First-principles data

As measured, CaTiSiO5 (sphene (titanite), monoclinic, P21/c) has a density of 3.5 g/cm³.
Task: estimate the r²SCAN result for orthorhombic CaTiSiO5 [Cmme].
Answer: volumetric mass density 3.05 g/cm³, energy relative to competing phases 94 meV atom⁻¹ and E_coh per atom 6.43 eV/atom

Task: estimate the r²SCAN result for cubic CeRh3C [Pm-3m].
Answer: volumetric mass density 10.32 g/cm³ and E_coh per atom 5.99 eV/atom

Q: What does GGA-PBE give for orthorhombic Nb4O5 [Cmmm]?
A: The volumetric mass density is 6.67 g/cm³, the energy relative to competing phases is 10 meV atom⁻¹, the E_coh per atom is 7.02 eV/atom and the total density of states (TDOS) at EF is 0.25 per eV per atom.

Task: estimate the r2SCAN+U result for tetragonal MnOF2 [I4/mcm].
Answer: volumetric mass density 3.52 g/cm³, energy relative to competing phases 268 meV atom⁻¹ and total density of states (TDOS) at EF 0.34 per eV per atom

Q: What does r²SCAN give for SrYSi4 [I-4m2]?
A: The volumetric mass density is 3.80 g/cm³, the energy relative to competing phases is 47 meV atom⁻¹, the E_coh per atom is 4.58 eV/atom and the total density of states (TDOS) at EF is 0.32 per eV per atom.

Experiment gives AgF2 (orthorhombic, Pbca) a density of 5.942 g/cm³.
Q: What does r²SCAN give for orthorhombic AgF2 [Cmce]?
A: The volumetric mass density is 5.77 g/cm³.

Task: estimate the r²SCAN result for rhombohedral Sr2Ag3Bi3S8 [R-3m].
Answer: volumetric mass density 6.02 g/cm³, energy relative to competing phases 39 meV atom⁻¹ and E_coh per atom 3.49 eV/atom

Q: What does r2SCAN+rVV10 give for tetragonal CaMn2Sb2 [I4/mmm]?
A: The volumetric mass density is 5.32 g/cm³, the energy relative to competing phases is 80 meV atom⁻¹ and the E_coh per atom is 3.49 eV/atom.

Task: estimate the r²SCAN result for monoclinic Pa2VO6 [C2/c].
Answer: volumetric mass density 9.05 g/cm³, energy relative to competing phases -30 meV atom⁻¹ and E_coh per atom 7.37 eV/atom

Q: What does r²SCAN give for orthorhombic Sc2Ni2Si [Cmce]?
A: The volumetric mass density is 5.09 g/cm³, the energy relative to competing phases is 9 meV atom⁻¹, the E_coh per atom is 5.13 eV/atom and the total density of states (TDOS) at EF is 0.45 per eV per atom.

Task: estimate the r²SCAN result for orthorhombic Ca3Fe(SO4)4 [Pmm2].
Answer: volumetric mass density 3.17 g/cm³, energy relative to competing phases 37 meV atom⁻¹ and E_coh per atom 4.97 eV/atom

Task: estimate the r²SCAN result for CuMnF5 [P-1].
Answer: volumetric mass density 4.06 g/cm³, energy relative to competing phases 28 meV atom⁻¹ and E_coh per atom 4.03 eV/atom

Task: estimate the r²SCAN result for monoclinic Tl2CuBeF6 [P2_1/m].
Answer: volumetric mass density 5.91 g/cm³ and E_coh per atom 4.07 eV/atom

Q: What does r2SCAN+rVV10 give for Mg(HSO4)2·H2O [C2/c]?
A: The volumetric mass density is 2.46 g/cm³, the energy relative to competing phases is 27 meV atom⁻¹ and the E_coh per atom is 4.25 eV/atom.

In experiments on WO2 (P21/c), the density is 11.05 g/cm³ and the cohesive energy is 6.71 eV per atom (heats of formation).
Q: What does GGA-PBE give for rhombohedral WO2 [R3m]?
A: The volumetric mass density is 8.60 g/cm³, the energy relative to competing phases is 40 meV atom⁻¹ and the E_coh per atom is 6.80 eV/atom.

Task: estimate the r2SCAN+rVV10 result for Ba2BiO3I [P2/m].
Answer: volumetric mass density 5.81 g/cm³, energy relative to competing phases 62 meV atom⁻¹ and E_coh per atom 4.67 eV/atom

Measurements on MnO(OH) (P21/c) find a density of 4.3 g/cm³ (manganite (γ)).
Q: What does r2SCAN+U+rVV10 give for manganite (MnO(OH))?
A: The volumetric mass density is 4.34 g/cm³ and the energy relative to competing phases is -26 meV atom⁻¹.

Task: estimate the r2SCAN+rVV10 result for orthorhombic CsTaSe3 [Pnma].
Answer: volumetric mass density 6.17 g/cm³, energy relative to competing phases 63 meV atom⁻¹ and E_coh per atom 4.56 eV/atom

Task: estimate the r2SCAN+rVV10 result for rhombohedral Ra2ThP2 [R-3m].
Answer: volumetric mass density 6.47 g/cm³, energy relative to competing phases 52 meV atom⁻¹, E_coh per atom 4.54 eV/atom and total density of states (TDOS) at EF 0.53 per eV per atom

Q: What does GGA-PBE give for Lu2RuC2 [Pnma]?
A: The volumetric mass density is 10.45 g/cm³, the energy relative to competing phases is -14 meV atom⁻¹, the E_coh per atom is 6.52 eV/atom and the total density of states (TDOS) at EF is 0.72 per eV per atom.

Q: What does r²SCAN give for rhombohedral Cs4BaU3O12 [R-3m]?
A: The volumetric mass density is 7.00 g/cm³, the energy relative to competing phases is 66 meV atom⁻¹ and the E_coh per atom is 5.72 eV/atom.

Task: estimate the r²SCAN result for orthorhombic TlAgTe [Pnma].
Answer: volumetric mass density 8.55 g/cm³, energy relative to competing phases -12 meV atom⁻¹ and E_coh per atom 2.67 eV/atom

Q: What does r2SCAN+D3 give for monoclinic CuTe2I [P2_1/c]?
A: The volumetric mass density is 5.89 g/cm³ and the energy relative to competing phases is -24 meV atom⁻¹.

Task: estimate the r²SCAN result for tetragonal CaPd2As2 [I4/mmm].
Answer: volumetric mass density 7.07 g/cm³, E_coh per atom 4.00 eV/atom and total density of states (TDOS) at EF 0.35 per eV per atom

Q: What does r²SCAN give for cubic Ti4Ta3V [Im-3m]?
A: The volumetric mass density is 9.43 g/cm³, the energy relative to competing phases is 155 meV atom⁻¹, the E_coh per atom is 5.78 eV/atom and the total density of states (TDOS) at EF is 1.64 per eV per atom.

Task: estimate the r2SCAN+U result for Cr8O21 [P-1].
Answer: volumetric mass density 3.08 g/cm³ and energy relative to competing phases 38 meV atom⁻¹

Q: What does GGA-PBE give for cubic PaURu2 [F-43m]?
A: The volumetric mass density is 15.63 g/cm³, the energy relative to competing phases is 174 meV atom⁻¹, the E_coh per atom is 6.91 eV/atom and the total density of states (TDOS) at EF is 1.97 per eV per atom.

Task: estimate the r²SCAN result for tetragonal LiIrAs [P4/nmm].
Answer: volumetric mass density 9.35 g/cm³, energy relative to competing phases 4 meV atom⁻¹, E_coh per atom 4.40 eV/atom and total density of states (TDOS) at EF 0.54 per eV per atom

Q: What does r2SCAN+U give for elpasolite Rb2KFeF6?
A: The volumetric mass density is 3.61 g/cm³ and the energy relative to competing phases is -25 meV atom⁻¹.

Experimentally, PtB (P63/mmc) has a density of 17.25 g/cm³ (hexagonal, theoretical density).
Task: estimate the GGA-PBE result for hexagonal PtB [P6_3/mmc].
Answer: volumetric mass density 15.33 g/cm³, energy relative to competing phases 258 meV atom⁻¹, E_coh per atom 5.83 eV/atom and total density of states (TDOS) at EF 0.47 per eV per atom

Task: estimate the r²SCAN result for orthorhombic Sr2CdP2 [Cmc2_1].
Answer: volumetric mass density 4.28 g/cm³, energy relative to competing phases -71 meV atom⁻¹ and E_coh per atom 3.38 eV/atom

When Zr3Si2 (P4/mbm) is measured, the density is 5.86 g/cm³ (D5_a tetragonal).
Task: estimate the GGA-PBE result for Zr3Si2 [P4/mbm].
Answer: volumetric mass density 5.85 g/cm³, energy relative to competing phases -30 meV atom⁻¹, E_coh per atom 6.44 eV/atom and total density of states (TDOS) at EF 0.84 per eV per atom